Computed values

With GGA-PBEsol, we obtain for TiAs [P-6m2] (-3% biaxial strain in the (0001) plane) (remark: without LO-TO splitting) a highest-frequency Γ mode without LO–TO splitting of 304 cm-1. With HSE, we obtain for monoclinic AlGaS₂Se [Cm, #8] (+0.5% (100) biaxial strain) (remark: without LO-TO splitting) a highest-frequency Γ mode without LO–TO splitting of 499 cm-1. With GGA-PBEsol, we obtain for trigonal InN₃Sc₂ [P3̄m1, #164] (+0.5% uniaxial strain parallel to [0001]) (remark: without LO-TO splitting) a highest-frequency Γ mode without LO–TO splitting of 613 cm-1. With PET-OMat-S (machine-learned potential), we obtain for orthorhombic Si₂Ta₃Ti [Fmm2, #42] (+1.5% (001) biaxial strain) (remark: without LO-TO splitting) a highest-frequency Γ mode without LO–TO splitting of 395 cm-1.